Calculated properties

At the WC level, the (001) ullmannite-type NiSbSe surface (12.1 Å film) shows an average DOS within approximately ±0.2 eV of the Fermi level of 0.466 states/eV per atom. At the DFT (PBEsol) level, FeCoO2 (P4/mmm) (remark: not the ground state) shows an average DOS within approximately ±0.2 eV of the Fermi level of 0.915 states/eV per atom, a mean Fermi velocity ⟨v_F⟩ of 1.427 10⁵ m/s, a Hill shear modulus of 15.95 GPa, a Hill Young's modulus E_H of 46.61 GPa, a second-order elastic constant C11 of 222.9 GPa and a second-order elastic constant C12 of 222.4 GPa.